DFT results

Q: What does r²SCAN+SOC give for Li3RhH4 [Cmcm] (remark: The undoped crystal's own electrons and holes change the coefficient by 10 μV/K or more up to 10¹⁹ per cm³ at 600 K and up to 10²⁰ at 900 K, and the second set's often at heavier doping and lower temperature too. Those values, of which some even have their sign reversed, hang on the gap, and on giving electrons and holes the same relaxation time. r2SCAN usually makes a gap too narrow. HSE06 gives these bands a gap of 1.00 eV)?
A: The intrinsic electrical conductivity in the a direction divided by the relaxation time at 300 K is 0.0013 ×10¹⁸ per Ω m s, the intrinsic electrical conductivity in the a direction divided by the relaxation time at 600 K is 0.52 ×10¹⁸ per Ω m s, the intrinsic electrical conductivity in the a direction divided by the relaxation time at 900 K is 4.6 ×10¹⁸ per Ω m s, the relaxation-time-normalized electrical conductivity of the undoped crystal parallel to the b axis at 300 K is 0.00010 ×10¹⁸ per Ω m s, the relaxation-time-normalized electrical conductivity of the undoped crystal parallel to the b axis at 600 K is 0.035 ×10¹⁸ per Ω m s and the relaxation-time-normalized electrical conductivity of the undoped crystal parallel to the b axis at 900 K is 0.28 ×10¹⁸ per Ω m s.

Task: estimate the r²SCAN+SOC result for holes in LiSr2Ge3 [Fmmm] (remark: The undoped crystal's own electrons and holes change the coefficient by 10 μV/K or more up to 10²⁰ per cm³ at 300 K, up to 10²¹ at 600 K and up to 10²¹ at 900 K, and the second set's often at heavier doping and lower temperature too. Those values, of which some even have their sign reversed, hang on the overlap, and on giving electrons and holes the same relaxation time. r2SCAN can close a real gap. HSE06 gives these bands no gap).
Answer: thermopower at 300 K for a doping level of 1e+18 cm⁻³ -7 uV/K, thermopower at 300 K for a doping level of 1e+19 cm⁻³ -7 uV/K, thermopower at 300 K for a doping level of 1e+20 cm⁻³ -6 uV/K and thermopower at 300 K for a doping level of 1e+21 cm⁻³ 10 uV/K